First-principles data

r2SCAN meta-GGA run on Ge3SiO8 (space group #154), (20-21) surface plane, outermost layer O, subsurface 3 O finished: perpendicular relaxation of the outermost oxygen atoms away from the slab's central plane = -0.43 Å
r2SCAN meta-GGA run on CuIn0.733Sc0.267O2 (space group #166), substitutionally disordered alloy finished: mean separation between nearest-neighbor indium and oxygen atoms = 2.18 Å, mean separation between nearest-neighbor scandium and oxygen atoms = 2.13 Å
r2SCAN meta-GGA run on Zr9Co7In14 (space group Fm-3m), (100) surface, ending in half a plane of In over Co finished: specific surface energy = 1.4 J/m²
HSE06 hybrid DFT run on tetragonal tin(II) oxide, complex of substitutional Ga on the Sn site and a missing O atom finished: pairing energy (p-type limit, E_F = E_v, isolated defects minus complex) = 0.32 eV, pairing energy (E_F = E_v + E_g/2, isolated defects minus complex) = 0.65 eV, pairing energy (n-type limit, E_F = E_c, isolated defects minus complex) = 0.17 eV, pairing energy (neutral pair from neutral constituents, isolated defects minus complex) = 0.42 eV
r2SCAN meta-GGA run on KNOF2 (space group #62), (210) surface plane, outermost layer F, subsurface N, from the bulk band edges finished: E_vac − E_CBM = 3.7 eV
HSE06 hybrid DFT run on Tb3ONSe2 (space group C2/m), O vacancy (remark: further charges may be stable; 4f levels left out) finished: (2+/+) defect level above the top of the valence band = 1.74 eV, (2+/+) defect level below the bottom of the conduction band = 1.20 eV, (+/0) defect level above the top of the valence band = 2.39 eV, (+/0) defect level below the bottom of the conduction band = 0.55 eV
r2SCAN meta-GGA run on calcium ethanedioate (space group #53), (301) surface plane, outermost layer CaCO2, subsurface CO2 finished: average surface stress (f_xx + f_yy)/2 (positive in tension) = 0.4 N/m
r2SCAN+U run on Ba3Mn0.5V1.5O8 (space group R-3m), random alloy finished: mean separation between nearest-neighbor manganese and oxygen atoms = 1.69 Å, mean separation between nearest-neighbor vanadium and oxygen atoms = 1.71 Å
r2SCAN with HSE06 band edges run on Ca2(C2O4)Cl2·2H2O (space group #12), missing C atom, in equilibrium with the host's decomposition products (remark: further charges may be stable) finished: formation energy at the VBM for charge state +1 = 1.99 eV, formation energy at the VBM for charge state 0 = 3.42 eV
r2SCAN meta-GGA run on CaCu2O4 (space group #53), (010) surface plane, outermost layer a half layer of O, subsurface Cu finished: average surface stress (f_xx + f_yy)/2 (positive in tension) = -2.4 N/m
r2SCAN with HSE06 band edges run on monoclinic gallium sesquioxide, substitutional Cr on the Ga site, on the 4i (0.34, 0, 0.19) site finished: E_ZPL (electron capture, initial charge +1) = 2.51 eV, Franck–Condon shift for electron capture at charge +1 = 0.83 eV, mean phonon energy ħω for electron capture at q = +1 = 81 meV, lower bound on the HR factor for electron capture at charge +1 = 10.1, classical nonradiative multiphonon (NMP) barrier for electron capture in charge state +1 = 0.86 eV, emission peak energy for radiative electron capture in charge state +1 = 1.68 eV
r2SCAN meta-GGA run on Ca3Ge0.762Sn0.238O (space group #221), substitutionally disordered alloy finished: mixing energy per atom (ΔE_mix) = 2.1 meV per atom, symmetric Margules parameter W = 0.057 eV per shared site, density ρ = 3.45 g/cm^3, V/V_Vegard − 1 = 0.0 %
HSE06 hybrid DFT run on C28H28CdCl2N8 (space group #2), (100) surface plane, outermost layer a half layer of H, subsurface CH, CH (out of C2H3Cl), C (out of 3 C), H, C, CH, 2 C (out of 3 C), CH2Cl (out of C2H3Cl), H, H, H, C2N2, a half layer of H and H, from the bulk band edges finished: E_vac − E_CBM = 1.1 eV
r2SCAN with HSE06 band edges run on tausonite (strontium titanium trioxide), substitutional Zr on the Sr site, at the allowed chemical potentials that minimize its formation energy (remark: further charges may be stable; The perfect crystal gains by a distortion that a defect or a carrier set off in another calculation, so it is probably unstable at 0 K, and these numbers are for the undistorted form) finished: formation energy at the VBM for charge state +2 = -5.36 eV, formation energy at the VBM for charge state +1 = -2.03 eV, formation energy at the VBM for charge state 0 = 1.31 eV
r2SCAN with HSE06 band edges run on high-temperature barium metagermanate, substitutional Sb on the Ge site finished: number of unpaired electrons (q = +1) = 0.00, number of unpaired electrons (q = 0) = 1, number of unpaired electrons (q = -1) = 0.00
r2SCAN meta-GGA run on delafossite copper indium oxide, (01-15) surface plane, outermost layer a half layer of Cu, subsurface InO2 finished: average surface stress (f_xx + f_yy)/2 (positive in tension) = 1.2 N/m
r2SCAN meta-GGA run on Sc3SbO7 (space group C2221), (110) surface, ending in half a plane of O over O, O, 2 Sc, 2 Sc, O, O, 2 O and 2 O, from the bulk band edges finished: E_vac − E_CBM = 3.0 eV
r2SCAN meta-GGA run on Heusler Fe2MnSi, (100) surface plane, outermost layer 2 Fe, subsurface MnSi and, on the other side, outermost layer MnSi, subsurface 2 Fe finished: average surface energy = 2.23 J/m², mean tensile surface stress τ (in-plane average) = 2.1 N/m
r2SCAN meta-GGA run on inverse spinel copper(II) gallate (space group #74), (101) surface plane, outermost layer a half layer of Cu, subsurface Ga finished: calculated E_g(surface) = 0.37 eV
r2SCAN meta-GGA run on Nb3Te0.5Rh0.5 (space group #223), substitutionally disordered alloy finished: mean separation between nearest-neighbor niobium and tellurium atoms = 2.94 Å, mean separation between nearest-neighbor niobium and rhodium atoms = 2.89 Å
r2SCAN+rVV10 with HSE06 band edges run on MgHgSn2P4 (space group #82), substitutional Al on the Sn site, site multiplicity 2, Wyckoff letter b, coordinates 0, 0, 0.5 finished: (0/−) defect level above the top of the valence band = 0.03 eV, (0/−) defect level below the bottom of the conduction band = 1.32 eV
r2SCAN meta-GGA run on Zr5Sb3S (space group #193), dilute Sr impurity (remark: it replaces Zr; with a chemical potential of -0.96 eV for the replaced atom) finished: enthalpy of dissolution of the solute from its elemental form = -0.53 eV
HSE06 hybrid DFT run on SrNH (space group Pnma), Sr vacancy finished: (2+/+) defect level above the top of the valence band = 0.77 eV, (2+/+) defect level below the bottom of the conduction band = 2.40 eV
HSE06 hybrid DFT run on magnesium monoxide (space group #225), complex of a missing O atom and a H interstitial finished: pairing energy (V_O (q = +2) + H_i (q = +1) ⇌ (V_O-H_i) (q = +3), isolated defects minus complex) = -0.74 eV
r2SCAN with HSE06 band edges run on Lu5GaS9 (space group #2), Ga antisite on the S site, on the 2i (0.35, 0.68, 0.28) site finished: E_ZPL (electron capture, initial charge +2) = 1.45 eV, Franck–Condon shift for electron capture at charge +2 = 0.53 eV, mean phonon energy ħω for electron capture at q = +2 = 26 meV, lower bound on the HR factor for electron capture at charge +2 = 20.7, classical nonradiative multiphonon (NMP) barrier for electron capture in charge state +2 = 0.40 eV, emission peak energy for radiative electron capture in charge state +2 = 0.92 eV
HSE06 hybrid DFT run on C6H4Cl2N2NiS (space group Pmma) finished: calculated electronic band gap of a single layer = 2.31 eV
HSE06 hybrid DFT run on zinc-blende aluminium arsenide, V_Al-mediated La_Al diffusion, -3 charge state finished: energy barrier for three-dimensional migration = 2.45 eV
r2SCAN+rVV10 with HSE06 band edges run on CuAsO4 (space group #12), substitutional N on the O site, on the 4i (0.44, 0, 0.14) site (remark: further charges may be stable) finished: number of unpaired electrons (q = +2) = 1, number of unpaired electrons (q = +1) = 0.00
r2SCAN with HSE06 band edges run on marcasite ferrous disulfide (space group #58), substitutional Cl on the S site, at the allowed chemical potentials that minimize its formation energy finished: formation energy at the VBM for charge state +1 = 0.87 eV, formation energy at the VBM for charge state 0 = 2.01 eV, formation energy at the VBM for charge state -1 = 3.74 eV, formation energy at the VBM for charge state -2 = 6.17 eV, formation energy at the VBM for charge state -3 = 8.73 eV
r2SCAN+U run on Gd2V2O7 (space group #227) finished: calculated band gap = 0.4 eV
r2SCAN meta-GGA run on Mn2SnS4 (space group #65), (110) surface plane, outermost layer a half layer of MnSn, subsurface 2 S finished: E_SS − E_V (filled surface states) = 0.31 eV, energy separation of unfilled surface states below the conduction-band bottom = 0.14 eV, average surface stress (f_xx + f_yy)/2 (positive in tension) = -0.2 N/m
r2SCAN meta-GGA run on La3Pd2ZnIn3 (space group #189), (0001) surface plane, outermost layer La3Zn, subsurface Pd2In3 finished: WF = 3.0 eV